Calculated properties

KTlO$_{2}$ [P6$_{3}$/mmc, No. 194] was studied in r²SCAN, where its ρ equals 7.28 g/cm3, its energy relative to the most stable decomposition products equals -128 meV/atom and its crystal binding energy relative to isolated atoms equals 3.33 eV per atom. LiInGe$_{2}$O$_{6}$ [C2/c, No. 15] was studied in r²SCAN, where its ρ equals 4.97 g/cm3, its energy relative to the most stable decomposition products equals 10 meV/atom and its crystal binding energy relative to isolated atoms equals 4.77 eV per atom. Within r²SCAN+rVV10, chalcopyrite MgSiAs$_{2}$ is found to have a ρ of 3.63 g/cm3, an energy relative to the most stable decomposition products of -22 meV/atom and a crystal binding energy relative to isolated atoms of 3.60 eV per atom. MgZn4S5 [P3m1] was studied in r²SCAN+rVV10, where its ρ equals 3.71 g/cm3, its energy relative to the most stable decomposition products equals 24 meV/atom and its crystal binding energy relative to isolated atoms equals 3.49 eV per atom.